Simulation summary

## ruthenium sesquisilicide [P-3m1, #164]
OFR2 results
DOS within ~0.2 eV of E$_F$: 0.525 states/eV per atom

## RbKAuAs [Amm2, #38]
r2SCAN meta-GGA results
formation energy from the elements: -0.61 eV atom⁻¹